Simulation summary

Task: estimate the rev-vdW-DF2 result for MoOBr adsorbed on Mo(110).
Answer: d_min(Mo_ads-Mo_surf) 2.43 Å, closest Br(ads)–Mo(surf) contact 2.70 Å, closest O(ads)–Mo(surf) contact 2.10 Å, intra-adsorbate Mo–Br bond length 2.53 Å and intra-adsorbate Mo–O bond length 2.10 Å

Task: estimate the rev-vdW-DF2 result for Mo(CO)6 adsorbed on Mo/N-terminated β-Mo2N(001).
Answer: d_min(Mo_ads-Mo_surf) 2.89 Å, closest C(ads)–Mo(surf) contact 2.11 Å, closest O(ads)–Mo(surf) contact 2.14 Å, r_max(Mo–C), adsorbate-internal bonds 2.35 Å and r_max(C–O), adsorbate-internal bonds 1.35 Å